ωB97M-V/SMD//B3LYP-D4 gives the fourth transition state in the aqueous cleavage of the Hf-O bond of Hf(OH)3-OHf(OH)3 (a cluster model of HfO2) by two HF (3 further explicit waters, etchant at 1 mol/L, its parts already together, a path on which the metal first binds the new group; at this point: Hf-O breaks) a Hf–O(leaving group) Wiberg bond index of 0.06, a partial charge on the central Hf from IAO population analysis of 1.85 e and an IAO partial charge of the leaving oxygen atom of -0.69 e.